Sn2SeTe(100) surface (C2/m, no. 12), 7.1 Å slab; PBEsol; nearest-neighbor distance averaged over all atoms 2.865 Å; vertical distance between the film's topmost and bottommost nuclei 6.107 Å; shortest interatomic distance 2.812 Å
hexagonal InN(11-20) surface, 7.1 Å slab; r2SCAN; nearest-neighbor distance averaged over all atoms 2.103 Å; vertical distance between the film's topmost and bottommost nuclei 5.396 Å; shortest interatomic distance 2.067 Å
tetragonal LaC2 (I4/mmm), (001) surface, 16.3 Å film; PBEsol; nearest-neighbor distance averaged over all atoms 1.716 Å; vertical distance between the film's topmost and bottommost nuclei 14.29 Å; shortest interatomic distance 1.288 Å
SrSiN2(010) surface (P2_1/c, no. 14), 10.9 Å slab; PBEsol; nearest-neighbor distance averaged over all atoms 1.907 Å; vertical distance between the film's topmost and bottommost nuclei 9.429 Å; shortest interatomic distance 1.639 Å
strontium copper phosphide (Sr2Cu6P5) (I4/mmm, no. 139), (101)-oriented surface, 8.1 Å slab; PBE; nearest-neighbor distance averaged over all atoms 2.438 Å; vertical distance between the film's topmost and bottommost nuclei 7.751 Å; shortest interatomic distance 2.290 Å
Bi2Sb2SeTe5(010) surface (Cm, no. 8), 6.4 Å slab; PBEsol; nearest-neighbor distance averaged over all atoms 2.858 Å; vertical distance between the film's topmost and bottommost nuclei 5.734 Å; shortest interatomic distance 2.669 Å
barium calcium fluoride (BaCaF4) (R-3m, no. 166), (11-20)-oriented surface, 8.3 Å slab; PBEsol; nearest-neighbor distance averaged over all atoms 2.347 Å; vertical distance between the film's topmost and bottommost nuclei 6.354 Å; shortest interatomic distance 2.249 Å
Pd2Ni3 intermetallic (C2/m, no. 12), (100)-oriented surface, 3.7 Å slab; PBE; nearest-neighbor distance averaged over all atoms 2.503 Å; vertical distance between the film's topmost and bottommost nuclei 2.848 Å; shortest interatomic distance 2.499 Å
CoAl6 intermetallic (Immm, no. 71), (010)-oriented surface, 9.4 Å slab; PBE; nearest-neighbor distance averaged over all atoms 2.589 Å; vertical distance between the film's topmost and bottommost nuclei 8.148 Å; shortest interatomic distance 2.400 Å
ScAlN2 (P3m1), (11-20) surface, 8.3 Å film; PBE; nearest-neighbor distance averaged over all atoms 1.913 Å; vertical distance between the film's topmost and bottommost nuclei 6.922 Å; shortest interatomic distance 1.820 Å
IrNiSi2 (Pmc21), (010) surface, 11.9 Å film; PBE; nearest-neighbor distance averaged over all atoms 2.328 Å; vertical distance between the film's topmost and bottommost nuclei 10.79 Å; shortest interatomic distance 2.310 Å
Rh, (110) film, about 8 Å thick, with Cu for the outermost Rh; PBEsol; nearest-neighbor distance averaged over all atoms 2.565 Å; thickness excluding van der Waals radii 6.380 Å; distance from a substituted site to the nearest host atom in the film 2.550 Å